Calculated properties

When Cd2Sn2BiAs3 in C2 is calculated with GGA-PBEsol, the shear modulus (Hill average) is 19.73 GPa, the Young's modulus (Hill average) is 51.96 GPa, the Poisson's ratio (Hill average) is 0.317, the longitudinal speed of sound in a polycrystal is 3.444 km/s, the transverse speed of sound in a polycrystal is 1.784 km/s and the elastic Debye temperature is 191.3 K.
When VNb<sub>3</sub>P<sub>4</sub> in #156 is calculated with RPA@r²SCAN (remark: doubtful: it includes the strain energy of another functional's geometry), the formation energy is -0.79 eV per atom.